Computed values

[HSE06 on r²SCAN geometries] amorphous In2O3, In atom (neighbours O at 2.06, 2.08, 2.11 and 2.16 Å; nearest metal In at 3.32 Å; 4.98 Å from the defect) at an O vacancy (charge +1; the missing O was bonded to 4 In; nearest metals In at 2.0 Å, In at 2.2 Å, In at 2.3 Å, In at 2.7 Å and In at 3.4 Å) (remark: a learned potential made the glass; it may ionize in a larger cell; this form is never the stable one in HSE06): N_s↑ − N_s↓ in the atom's PAW sphere = 0.005 electrons, p component of the local spin magnetization in the PAW sphere = 0.002 electrons, d-orbital spin population in the atom's PAW sphere = 0.000 electrons
[transition-state theory on r²SCAN+rVV10] Cu(111) (clean surface), iodoethane adsorbed, lateral cell area 0.88 nm², under 10 Pa of gas: base-10 logarithm of the equilibrium fractional coverage of the intact adsorbate at 250 °C, without reactions = -4.2
[r²SCAN+rVV10] α-cristobalite SiO2(101) with 4.9 single silanols per nm², etch step (*O)3Si(OH) + SF4(g) → (*O)3SiF + SF3(OH)(g) (SF4 replacing OH), 1.63 nm² cell: ZPE correction to the activation energy from the adsorbed state = 0.01 eV, difference in zero-point vibrational energy between the transition state and the separated reactants = 0.03 eV, zero-point correction to the adsorption energy before reaction = 0.01 eV, ZPVE correction to ΔE_rxn (separated products relative to separated reactants) = 0.02 eV
[PBEsol (partly with r²SCAN force constants) + T-matrix and Boltzmann transport] wurtzite BeO (P63mc), C on Be's site, charge +2, no free-carrier scattering, 1e20 defects/cm³, 300 K, relaxation-time approximation (remark: the same calculation in r2SCAN missed its lab check on dopants that give free carriers; the defect's scattering is probably a little low): frequency at which the cumulative κ_L reaches 50% of its total = 6.1 THz, phonon mean-free-path threshold below which 50% of heat conduction occurs = 120 nm